Simulation summary

r²SCAN predicts that the (111) surface of Ti3W (Fm-3m) (half a layer of Ti termination above Ti and W) has an outward shift δz of outer Ti atoms with respect to mid-slab of -0.34 Å.
r²SCAN gives the (001) surface of La2Y2Sn2O (I4/mmm) (ending in La over Sn) an outward shift δz of outer La atoms with respect to mid-slab of -0.17 Å.
r²SCAN predicts that the (100) surface of Ni3Cu (P4/mmm) (half a layer of NiCu termination above 2 Ni) has an outward shift δz of outer Ni atoms with respect to mid-slab of -0.12 Å and an outward shift δz of outer Cu atoms with respect to mid-slab of -0.08 Å.
r²SCAN predicts that the (110) surface of Ga7AlO12 (P-1) (Ga3AlO8 termination above 4 Ga) has an outward shift δz of outer Ga atoms with respect to mid-slab of -0.11 Å and an outward shift δz of outer Al atoms with respect to mid-slab of -0.16 Å.